Computed values

GeSi₂ (Cm), As replacing Si (site 8 of 8), 1/16 substitution
functional: DFT (PBEsol)
lattice parameter a: 20.19 Å
unit cell dimension b: 3.913 Å
c-axis length: 6.780 Å
average bond length at the dopant site (4 nearest neighbors): 2.461 Å
relative change in volume per atom: 0.255 %

Ti₃Mo₃Co₇ (R3m)
functional: DFT-LDA
remark: doubtful: it includes the strain energy of another functional's geometry
formation energy: -0.26 eV/atom